DFT results

amorphous Si3N4 with 4.3 NH2 and 4.3 NH per nm², band of the N-H stretch of NH bonded to Hf and Si (one mode per cell) at the reacting site after the step N-H* + HfCl4 → N-HfCl3* + HCl, 1.2 nm² cell
functional: DFT-PBEsol
remark: one small patch, and a learned potential made the glass; the product may have lower forms
bond length averaged over the stretching bonds: 1.023 Å

amorphous form of Ga2O3, O atom (bonded to 3 Ga; 3.26 Å from the defect) at interstitial H (charge -1; as a hydroxyl; nearest metals Ga at 2.4 Å, Ga at 2.5 Å, Ga at 2.6 Å, Ga at 2.6 Å and Ga at 2.9 Å)
functional: DFT-r2SCAN
remark: not checked against measurements; a learned potential made the glass; metals trap two of the electrons; includes a lasting rearrangement of the glass; without the cell's charged background, about 0.2 eV higher per unit of positive charge; with the core hole its sign may differ
initial-state ΔBE(O 1s) vs. the O mean in the defect-free film: -0.20 eV
O 1s binding energy shift in the initial-state approximation, relative to the same atom without the defect: -0.65 eV

the reaction Cu(dmap)2* → Cu(dmap)* + dmap* on Al-terminated θ-CuAl2(001) precovered with 3.8 CH3 per nm², 1.83 nm² cell, dmap: 1-dimethylamino-2-propoxide
functional: optB88-vdW//rev-vdW-DF2
remark: the same calculation in rev-vdW-DF2 missed its lab check on clean surfaces' barriers; the saddle has no imaginary mode on a rigid slab; the surface itself rearranges; the layer rearranges into a higher form than its reference, and a lower one may exist; the search may have missed a lower arrangement of the layer; the clean surface was searched harder than the layer; the clean surface's value is doubtful
transition-state energy relative to that on the clean surface, both referenced to the gas phase: 0.03 eV

the product complex of the gas-phase reaction Mo(MeCp)(CO)2(NO) + SiH(OSiH3)3 → MoH(CO)2(NO) + Si(OSiH3)3(cyclo[C(CH3)CHCHCHCH]), singlet; second reactant: a molecular model of a hydride; surface modeled: silica
functional: ωB97M-V//ωB97X-D3(BJ)
remark: not checked against measurements
enthalpy relative to the separated reactants at 298 K: 130.0 kJ/mol

the reaction Ni(CO)* → Ni* + CO* on Ni-terminated δ-Ni2Si(100) (axes b < a < c) precovered with 5.7 CO per nm², 1.05 nm² cell
functional: RPBE//rev-vdW-DF2
remark: the surface itself rearranges; no saddle, and the path may rise further
maximum energy along the proposed reaction path, relative to the adsorbed reactant: 0.90 eV

rock salt GaN with Zn on 16.7% of the cation sites and Sn on 16.7% of the cation sites, stress-free, one quasi-random Ga32Zn8Sn8N48 cell
functional: DFT-r2SCAN
remark: not checked against measurements
lattice parameter a: 4.319 Å

aqueous Ge(OGeH3)2(OH)-OGeH3 + H3PO4 reaction (Ge–O cleavage, GeO2 cluster model), 3 further explicit waters, etchant at 1 mol/L, associative path
functional: ωB97M-V/C-PCM//B3LYP-D4
remark: this method missed its lab check
Δ‡G at 25 °C (greatest increase from the reactants or any preceding local minimum): 45.6 kJ/mol
log10 of the Eyring rate constant per bond (s⁻¹) at 25 °C and 1 M etchant: 4.8

wurtzite AlN, Zr–C complex (Zr_Al–C_N), charge +1, spin 1/2, about C3v symmetry, nucleus: Al with 4 N at 1.89 to 1.90 Å, 2.87 Å from the atom with the most spin
functional: PBEsol on HSE06 geometries
e²qQ/h of ²⁷Al: 1.79 MHz
Voronoi spin population of the atom: 0.001 electrons

elementary step CH3CH2I(ads) → CH2CH2I(ads) + H(ads) on Mo(110) at a toluene precoverage of 1.1 nm⁻², 1.75 nm² cell
functional: optB88-vdW//rev-vdW-DF2
remark: the same calculation in rev-vdW-DF2 missed its lab check on clean surfaces' barriers; the path may rise further; any barrier to entering the layer is left out; only an estimate, as no saddle converged; further bonds break past the saddle; the top lies below the separated reactants or products
TS energy vs. gas-phase reactant: -1.17 eV

molybdenite (MoS2) (P63/mmc, no. 194), Br-for-S substitution
functional: DD-RSH-CAM
remark: this method missed its lab check
donor ionization energy (+/0): 0.52 eV

Mo(NH3)(CO)5* → Mo(CO)5* + NH3* on the Mo/N-terminated β-Mo2N(001) surface
functional: r2SCAN+rVV10//rev-vdW-DF2
remark: the same calculation in rev-vdW-DF2 missed its lab check; only an estimate, as no saddle converged; further bonds break past the saddle
reaction barrier measured from the adsorbed reactant: 1.10 eV

wurtzite ZnO with S on 4.17% of the anion sites, stress-free, Zn48O46S2 cell, lowest unconstrained path found for polarization reversal in 48 formula units
functional: HSE06 on r2SCAN+rVV10 geometries
calculated bandgap energy (at the transition state): 2.49 eV

interstitial O in the Σ5 (310)[001] symmetric tilt GB of CaF2-structured CoSi2, one solute atom per 0.89 nm²
functional: RPBE
remark: not checked against measurements; on the faces it's nearly two separate defects; the fracture surfaces are metastable; the host has moments that may be an artifact
Rice-Wang strengthening energy per solute atom (positive = strengthening, negative = embrittling), solute in its most stable site on either fracture surface: -1.94 eV

amorphous In-Ga-Zn oxide (In:Ga:Zn = 3:2:1), In atom (bonded to 6 O at 2.12 to 2.19 Å), defect-free, quenched sample 3
functional: r2SCAN with semicore states
remark: such values missed their lab check, which had only other elements; a learned potential made the glass; the sign means little, as η is near 1
¹¹⁵In NMR quadrupolar coupling parameter C_Q: 91 MHz

the aqueous cleavage of the Ge-Si bond of GeH(SiH3)(OH)-SiH3 (a cluster model of SiGe) by F⁻ with NH4⁺, 3 further explicit waters, etchant at 1 mol/L, its parts already together, direct path with no adduct
functional: ωB97M-V/SMD//B3LYP-D4
remark: this method missed its lab check; no saddle was found, so a constrained structure stands in for it
Gibbs free energy change from the isolated reactants to the first transition state, where the germanium–fluorine bond forms and the germanium–silicon bond breaks, at 25 °C: 135.3 kJ/mol

α-GaN, H–Li complex (H_i–Li_Ga), charge 0, spin 1/2, about Cs symmetry, nucleus: Ga with 4 N at 1.92 to 1.94 Å, 1.94 Å from the atom with the most spin, mean of 2 alike
functional: DFT-HSE06
remark: the isotropic part lacks core polarization
smallest-magnitude principal value of the ⁶⁹Ga hyperfine tensor: -101 MHz
gallium-69 hyperfine parameter along the principal axis of second-strongest coupling: -104 MHz
⁶⁹Ga A-tensor eigenvalue of largest magnitude: -105 MHz

otherwise clean InAs(001)-β2(2×4), reaction C2H5* → C2H5(g) (desorption of a radical) at a surface In atom at the trench's edge, a neighbouring As bears nothing, 2.96 nm² cell
functional: HSE06-D3(BJ)//r2SCAN+rVV10
remark: not checked against measurements
desorption energy (E_des): 1.23 eV

protolytic cleavage of a ligand from GaF3 by HN(CH3)2 yielding Ga(N(CH3)2)F2 and HF in the gas phase
functional: collision-limit rate theory on PW6B95-D3(BJ)//ωB97X-D3(BJ)
remark: the same calculation in ωB97M-V missed its lab check on rates; no saddle was found, and the real rate may be far lower; the pair may be trapped as a complex
decadic logarithm of an upper limit on the reaction rate constant in cm³ per molecule per second at 100 °C in the high-pressure limit: -13.2
decadic logarithm of an upper limit on the reaction rate constant in cm³ per molecule per second at 200 °C in the high-pressure limit: -12.5
decadic logarithm of an upper limit on the reaction rate constant in cm³ per molecule per second at 300 °C in the high-pressure limit: -12.1
decadic logarithm of an upper limit on the reaction rate constant in cm³ per molecule per second at 400 °C in the high-pressure limit: -11.7

scission of CH2C(C)CH* into CH2CC* and CH* on Al-terminated ZrAl3 (110) in the D0₂₃ (ZrAl3-type) structure
functional: optB88-vdW//rev-vdW-DF2
remark: the same calculation in rev-vdW-DF2 missed its lab check
reaction barrier measured from the adsorbed reactant: 1.49 eV

the reaction Ir(C2H4)2(acac)* → Ir(C2H4)2* + acac* on Ir(111) precovered with 15.5 Zn per nm², 1.61 nm² cell, acac: acetylacetonate
functional: r2SCAN+rVV10//rev-vdW-DF2
remark: the same calculation in rev-vdW-DF2 missed its lab check on clean surfaces' barriers; the barrier may be far too high, as the path may not begin at the reactant's lowest pose; the saddle is mainly another motion than the bond's breaking; it binds differently on the clean surface
transition-state energy relative to that on the clean surface, both referenced to the gas phase: 1.92 eV

CH3CHI on MeCp-covered Ru(0001) (MeCp coverage 1.9 nm⁻²), 1.59 nm² cell
functional: r2SCAN+rVV10//rev-vdW-DF2
remark: the same calculation in rev-vdW-DF2 missed its lab check on clean surfaces; an adsorbed state may be short-lived
formation energy referenced to gas-phase CH4, HI and H2: 2.14 eV

amorphous multicomponent oxide with In, Ga and Zn cations in a mole ratio of 1:4:1, O atom (bonded to 1 In, 2 Ga and 1 Zn; 2.52 Å from the defect) at interstitial H (charge -1; as H on metal; nearest metals Zn at 1.8 Å, In at 1.9 Å, Ga at 2.9 Å, Zn at 2.9 Å and In at 3.1 Å)
functional: HSE06 on r2SCAN geometries
remark: such values missed their lab check; a learned potential made the glass; usually not the lowest form at this charge
¹⁷O QCC (C_Q): 2.28 MHz

W(110), with half a layer of O in threefold hollows (2×1), C atom (in CH3; bonded to 3 H, and to 3 W of the surface) of the adsorbed product of the step InMe3 → InMe2* + Me*, coverage 0.88 per nm²
functional: r2SCAN ΔSCF on r2SCAN+rVV10 geometries
remark: not checked against measurements; the product may have lower forms
EB(C 1s) + Φ(adsorbate-free surface) − EB(C 1s, C bonded to 3 H and In in gas-phase InMe3): -0.33 eV
initial-state part of the C 1s shift (relative to C bonded to 3 H and In in gaseous InMe3, after adding the adsorbate-free surface's work function): 2.22 eV
final-state (screening) part of the C 1s shift (relative to C bonded to 3 H and In in gaseous InMe3, after adding the adsorbate-free surface's work function): -2.55 eV

Sn substituting for Ti at the (131) twin boundary in C54 TiSi2, 1.37 solute atoms per nm², with a the shortest axis and c the longest
functional: LAK + Landauer transport
remark: the same calculation in r2SCAN missed its lab check on pure metals' clean boundaries; may not be converged
increase in resistance-area product over the clean boundary: 0.050 fΩ m²
specific resistance (resistance × area): 1.96 fΩ m²
average electron reflection coefficient: 55.2 %
conductance per area from the Landauer formula: 0.2816 ×10¹⁵ S/m²